The reaction Ru(tmm)(CO)3 → Ru(tmm)(CO)2* + CO* (Ru(tmm)(CO)3 = tricarbonyl(trimethylenemethane)ruthenium) at a full inhibitor layer of ethanol (bound by EtOH → C2H5O* + ½ H2; 6.7 per nm²), less one molecule per cell, on bare TiN(100) surface (1.78 nm² surface unit cell) was studied in r2SCAN+rVV10, where its q_Bader of the reacting Ti atom at the transition state equals 1.85 e, its q_Bader of the reacting Ru atom at the transition state equals 0.85 e and its q_Bader of the reacting C atom at the transition state equals 0.88 e.